InF$_3$(01-12), reaction In* + F* + CH3SH(g) → In(SCH3)* + HF(g) at a top In atom (originally bonded to 6 F), 1.17 nm² supercell / HSE06-D3(BJ)//r2SCAN+rVV10 (remark: not checked against measurements) / energy change on ligand uptake: -0.49 eV
(111) surface of β-PbF$_2$, reaction PbH* + F* + SiH4(g) → PbH2* + SiH3F(g) at a top Pb atom (originally bonded to 7 F), 1.35 nm² supercell / RPBE//r2SCAN+rVV10 (remark: not checked against measurements; a state may be metastable; may include a rearrangement of the surface) / energy change on ligand uptake: 0.19 eV